Computed values

[MACE-MPA-0 (machine-learned potential)] LaSc3O6 (R3): bulk elastic modulus = 136 GPa
[HISS] MAX-phase Ti2AlN, silicon-on-aluminum substitution (Si_Al), 12.5% Si substitution: density of states N(E) averaged over approximately EF ± 0.4 eV = 0.317 states/eV per atom
[r2SCAN+D3(BJ)-ATM] scheelite-type LuVO4 (remark: doubtful: it includes the strain energy of another functional's geometry): E_form = -3.26 eV atom⁻¹
[r2SCAN meta-GGA] Nb8V2Mo, (100) film, about 8 Å thick (on the ordered crystal's own axes), with W for the outermost V: work function = 4.13 eV
[r2SCAN meta-GGA] orthorhombic Hf3Sc3Au8 (Amm2): volumetric mass density = 14.01 g/cm³, mean NN distance = 2.844 Å, lattice constant a = 5.010 Å, lattice parameter b = 5.016 Å, unit cell dimension c = 21.18 Å, average nearest-neighbor distance around Sc (CN = 5) = 2.868 Å
[optPBE-vdW] tetragonal Ca2AgCu4As3 (P-4m2), neutral copper antisite on the arsenic site (Cu_As) (4-fold site), 30-atom supercell, referenced to the pure elements (remark: doubtful: it includes the strain energy of another functional's geometry): formation energy = 0.88 eV
[DFT-LDA] (10-10) trigonal Pd2Ag7 surface (P-31m), t_film = 4.3 Å (remark: doubtful): density of states N(E) averaged over approximately EF ± 0.2 eV = 0.290 states/eV per atom
[r2SCAN+rVV10] tetragonal IrNiO4 (I4_1md), sulfur-on-oxygen substitution (S_O) (next to 2 Ir and 1 Ni), 1-in-16 replacement: density of states N(E) averaged over approximately EF ± 0.4 eV = 0.435 states/eV per atom, spin polarisation near the Fermi level = 15.48 %, M_tot per cell = 4.57 μB, highest spin moment of any atom = 1.334 μB
[r2SCAN meta-GGA] rhombohedral Zr8C3N4O (R-3m), silicon-on-carbon substitution (Si_C), 1-in-6 replacement: substitutional energy = 3.74 eV
[GGA-PBEsol] Rh2Pd3, (0001) film, about 11 Å thick ({111} on the underlying cubic axes), with Ru for the outermost Rh: mean NN distance = 2.656 Å, distance between the outermost atomic planes = 8.805 Å, nearest-neighbor distance between a substituted site and the rest of the film = 2.641 Å
[GGA-PBEsol] CaPS3, sheet: ionisation energy = 6.83 eV
[HSE06 hybrid DFT] monoclinic Ag2SnSb (P2_1/m), neutral tin antisite on the silver site (Sn_Ag) (site 2 of 2), 32-atom supercell, referenced to the pure elements (remark: doubtful: it includes the strain energy of another functional's geometry): formation energy = 0.35 eV